According to r²SCAN, tetragonal Eu5 H1 Si3 [I422, #97] has an average Bader volume of Eu of 22.1 Å³, an average Bader volume of Si of 34.9 Å³ and an average Bader volume of H of 11.0 Å³.
According to r²SCAN, monoclinic Ir1 Sr2 Zn2 [C2/m, #12] has an average Bader volume of Sr of 21.6 Å³, an average Bader volume of Ir of 31.8 Å³ and an average Bader volume of Zn of 26.2 Å³.
According to r²SCAN+rVV10, 1T-TiSeS has an average Bader volume of Ti of 9.1 Å³, an average Bader volume of Se of 27.6 Å³ and an average Bader volume of S of 25.4 Å³.
At the r²SCAN level, tetragonal Fe2 Pt9 Ti1 [P4/mmm, #123] shows an average Bader volume of Ti of 8.6 Å³, an average Bader volume of Fe of 9.6 Å³ and an average Bader volume of Pt of 16.6 Å³.
At the r²SCAN level, monoclinic Li1 Na3 S6 Zr2 [C2/m, #12] shows an average Bader volume of Na of 9.0 Å³, an average Bader volume of Li of 3.8 Å³, an average Bader volume of Zr of 12.4 Å³ and an average Bader volume of S of 31.3 Å³.
At the r²SCAN level, tetragonal Co2 P2 Pr1 [I4/mmm, #139] shows an average Bader volume of Pr of 19.1 Å³, an average Bader volume of Co of 11.3 Å³ and an average Bader volume of P of 17.6 Å³.
According to r²SCAN+rVV10, orthorhombic Ce1 Sb1 Te1 [Pnma, #62] has an average Bader volume of Ce of 21.5 Å³, an average Bader volume of Sb of 30.8 Å³ and an average Bader volume of Te of 37.6 Å³.
According to r²SCAN, Sc4Rh2Cu [R-3m] has an average Bader volume of Sc of 11.9 Å³, an average Bader volume of Rh of 31.9 Å³ and an average Bader volume of Cu of 19.0 Å³.
According to r²SCAN+rVV10, tetragonal Ca1 Cl10 Ra4 [I4/m, #87] has an average Bader volume of Ra of 30.3 Å³, an average Bader volume of Ca of 14.5 Å³ and an average Bader volume of Cl of 33.2 Å³.
At the r²SCAN+U level, Fe2(O2)F5 [Imma] shows an average Bader volume of Fe of 8.2 Å³, an average Bader volume of O of 12.4 Å³ and an average Bader volume of F of 14.2 Å³.
According to r²SCAN, metascolecite (CaAl2Si3O10·2H2O) has an average Bader volume of Ca of 13.1 Å³, an average Bader volume of Al of 3.5 Å³, an average Bader volume of H of 1.9 Å³, an average Bader volume of Si of 2.7 Å³ and an average Bader volume of O of 18.6 Å³.
At the r²SCAN level, monoclinic Ag1 P1 S3 [C2/m, #12] shows an average Bader volume of Ag of 21.4 Å³, an average Bader volume of P of 10.3 Å³ and an average Bader volume of S of 26.5 Å³.